Computed values

Q: What does PET-MAD-S 1.6 (machine-learned potential) give for W8LaC9 [R3m] (close pair)?
A: The energy change ΔE on forming the pair from isolated defects is -1.502 eV.

Q: What does vdW-DF2 give for Zn3Cd4SeS6 [C2] (far pair) (remark: doubtful: it includes the strain energy of another functional's geometry)?
A: The energy change ΔE on forming the pair from isolated defects is -0.013 eV.

Task: estimate the PBEsol result for Na6P2SbSe7 [Cm] (close pair).
Answer: energy change ΔE on forming the pair from isolated defects -0.990 eV

Q: What does BEEF-vdW give for Ba4Te2PS7 [Cm] (middle pair) (remark: doubtful: it includes the strain energy of another functional's geometry)?
A: The energy change ΔE on forming the pair from isolated defects is -0.726 eV.